## cubic sodium beryllium phosphide (NaBeP) (P2_13, cubic)
r²SCAN+rVV10 results
net spin moment: 0.00 μB per atom

## monoclinic magnesium zinc beryllium selenide (MgZn2Be2Se5) (C2, monoclinic)
r²SCANh results
calculated bandgap energy: 3.69 eV